crystal  symmetry  theory  formation enthalpy [eV per atom]
Ni12Mn3Ta  P4/mmm  r²SCAN  -0.2
BaCa3Au2  C2/m  r²SCAN  -0.6
CuK2AsCl6  C2  r²SCAN+rVV10  -1.4
CuPdSrAs2  P4/nmm  r²SCAN  -0.7
SnPd5Ca2Ge2  P4/mbm  r²SCAN  -0.7
Al3Ti5  Cmmm  r²SCAN  -0.3
Co3YSi7  R-3c  r²SCAN  -0.5
YZrAs  P4/nmm  r²SCAN  -1.1